Simulation summary

* the second transition state in the aqueous cleavage of the Ge-N bond of GeF3-NH2 (a cluster model of the oxidised surface of a nitride of Ge) by acid hydrolysis with H3O⁺, 3 further explicit waters, etchant at 1 mol/L, associative path; at this point: H transfer: B3LYP-D4/C-PCM Ge(central)–N(leaving) bond length 1.863 Å, abs(ν_imag) 807 1/cm